Within r²SCAN+U, monoclinic ZnNi7Ge12O32 (Cm) is found to have a compression modulus of 169 GPa. Sc3AlN2 (P63/mmc) was studied in GGA-PBEsol, where its compression modulus equals 133 GPa. Within r²SCAN, PuRuB2 (Pnma) is found to have a compression modulus of 195 GPa. rhombohedral Y4Ir2Cl (R-3m) was studied in r²SCAN+D4, where its compression modulus equals 47 GPa. Within r²SCAN+rVV10, Ag2SnTe2S (Cmc21) is found to have a compression modulus of 46 GPa. Within r²SCAN, monoclinic SrCa7V8O16 (C2) is found to have a compression modulus of 148 GPa. Within r²SCAN, trigonal Ti3NbPb2C2 (P3m1) is found to have a compression modulus of 125 GPa. orthorhombic TaMoB3 (Cmcm) was studied in r²SCAN, where its compression modulus equals 317 GPa.